First-principles data

DFT-LDA predicts that cubic La3Al (Pm-3m) has a volume per atom of 29.4 Å^3/atom.

DFT (PBEsol) gives rhombohedral CSi9 (R3m) a volume per atom of 18.1 Å^3/atom.

rMGGAC predicts that half-Heusler TaPtGa (uniaxial strain ε = -1% along [110]) has a computed bandgap energy of 1.21 eV.

DFT (r2SCAN) gives tetragonal ScPtPd2 (P4/mmm) an E_f of -0.97 eV per atom.

HSE06+D3 gives rhombohedral CaMgBiBr (R-3m) (at the lattice parameters of CaMgBiI) (remark: without LO-TO splitting) a highest optical phonon frequency at Γ of 249 cm⁻¹.

DFT (r2SCAN) predicts that trigonal MgCd2Se3 (P3m1) has a wavenumber of the lowest-lying optical phonon at the Brillouin zone centre (negative if imaginary) of 22.95 cm⁻¹, a lattice thermal conductivity (κxx + κyy + κzz)/3 at 300 K of 5.579 W m-1 K-1, a lattice contribution to the thermal conductivity normal to the c axis at 300 K of 6.331 W m-1 K-1 and a directionally averaged lattice thermal conductivity at 300 K without isotope scattering of 5.754 W m-1 K-1.

PET-OMAD-S+D3(BJ) (machine-learned potential) gives monoclinic In2STeSe (Cc) a K0 of 32 GPa.

BLYP predicts that tetragonal Ni2InAuSn2 (P-4m2) has a N(E) within ~0.2 eV of EF of 0.593 states/eV per atom.

DFT (r2SCAN) gives rhombohedral Sc2CS (R3m) (biaxially strained by +1% in the (0001) plane) a volume per atom of 15.7 Å^3/atom.

MS-PBEl predicts that hexagonal MoSi2C3 (P63mc) has a volume per atom of 11.3 Å^3/atom.

PET-MAD-S 1.6 (machine-learned potential) gives orthorhombic NaKAuAs (Ama2) a wavenumber of the lowest-lying optical phonon at the Brillouin zone centre (negative if imaginary) of 50.23 cm⁻¹.

DFT (r2SCAN) predicts that LuMn2Sb2 (P-3m1) has a S-wave velocity of the polycrystalline material of 1.981 km/s and a Debye temperature from elastic constants of 228.5 K.